DFT results

Q: What does r²SCAN give for As<sub>2</sub>BaCaPt<sub>2</sub> (P-3m1, trigonal)?
A: The resistivity times mean free path along worst axis is 42.0 ×10⁻¹⁶ Ω m².

Q: What does r²SCAN give for F<sub>6</sub>K<sub>2</sub>NaPd (I4/mmm, tetragonal)?
A: The mean electron mass is 2.90 electron masses.

Q: What does r²SCAN give for Al<sub>9</sub>Cu<sub>2</sub>Y (I4<sub>1</sub>/amd, tetragonal)?
A: The colour CIELAB (L*) is 90, the colour CIELAB (a*) is 0.00, the colour CIELAB (b*) is 2 and the colour CIELAB (C*) is 2.

Task: estimate the r2SCAN+U shifted to the HSE06 gap result for CoCsF<sub>6</sub> (C2/m, monoclinic).
Answer: refractive index at 589 nm (at 25° from c) 1.79, refractive index at 589 nm (at 60° from a) 1.81 and refractive index at 589 nm (along b) 1.81

Q: What does r²SCAN give for GaIrMn<sub>2</sub> (P4/mmm, tetragonal)?
A: The largest spin moment within a sphere is 3.67 μB and the best other order less best altermagnet is -71 meV per magnetic atom.

Task: estimate the r2SCAN+U+rVV10 shifted to the HSE06 gap result for Br<sub>6</sub>CrNaRb<sub>2</sub> (Fm-3m, cubic).
Answer: onset of direct absorption at 10 per μm 3.45 eV, direct absorption at 589 nm 0.00 per μm and efficiency of an ideal solar cell 0.5 μm thick by direct absorption 2.8 %

Q: What does r²SCAN give for CrMoSi<sub>4</sub> (P4/mmm, tetragonal)?
A: The field gradient Vzz (Mo) is -4.50 ×10²¹ V/m², the field gradient's asymmetry (Mo) is 0.00, the quadrupole coupling size (Mo) is 2.39 MHz, the highest NQR line (Mo) is 0.718 MHz, the field gradient Vzz (Cr) is -5.94 ×10²¹ V/m² and the field gradient's asymmetry (Cr) is 0.00.

Q: What does HSE give for CuHPuSb (P3m1, trigonal)?
A: The computed band gap is 0.5 eV.

Q: What does r²SCAN give for B<sub>7</sub>RhY<sub>3</sub> (Cmcm, orthorhombic)?
A: The unscreened plasma energy of free electrons is 2.22 eV, the least unscreened plasma energy over polarisations is 1.85 eV, the lowest plasmon is 18.30 eV, the sunlight absorbed by an opaque piece is 55 %, the daylight through a 10 nm film is 33 % and the width of hyperbolic range is 0.00 eV.

Task: estimate the r²SCAN result for Fe<sub>3</sub>GeHf<sub>2</sub> (P6<sub>3</sub>/mmc, hexagonal).
Answer: magnetisation 0.61 T and spin polarisation at Fermi level 25 %

Task: estimate the r2SCAN+U result for 2H-BaCoO<sub>3</sub> (P6<sub>3</sub>/mmc, hexagonal).
Answer: field gradient Vzz (Ba) 11.7 ×10²¹ V/m², field gradient's asymmetry (Ba) 0.21, quadrupole coupling size (Ba) 67.0 MHz, highest NQR line (Ba) 33.7 MHz, field gradient Vzz (Co) -12.7 ×10²¹ V/m² and field gradient's asymmetry (Co) 0.94

Q: What does r2SCAN shifted to the HSE06 gap give for Ce2O(PO4)2 (Cmce)?
A: The onset of direct absorption at 1 per μm is 3.58 eV, the computed onset above band gap is 0.05 eV, the onset of direct absorption at 10 per μm is 3.70 eV, the direct absorption at 589 nm is 0.00 per μm and the efficiency of an ideal solar cell 0.5 μm thick by direct absorption is 1.0 %.

Task: estimate the r²SCAN result for Pb<sub>3</sub>SeZr<sub>5</sub> (P6<sub>3</sub>/mcm, hexagonal).
Answer: absorption of a small sphere in water (400 to 700 nm) 12 μm²/μm³ and absorption of a small sphere in water (700 to 1350 nm) 5.5 μm²/μm³

Q: What does r2SCAN+U give for CoF<sub>6</sub>Rb<sub>2</sub>Zn (Fm-3m, cubic)?
A: The net moment is 0.0 μB per atom.

Q: What does r²SCAN give for As<sub>2</sub>CaMnRu (I-4m2, tetragonal)?
A: The nearest neighbours (Mn–As) is 2.46 Å, the nearest neighbours (Ru–As) is 2.46 Å and the nearest neighbours (Ca–As) is 3.18 Å.

Task: estimate the r²SCAN result for GeInLaMg<sub>2</sub> (I4mm, tetragonal).
Answer: energy of formation -0.5 eV per atom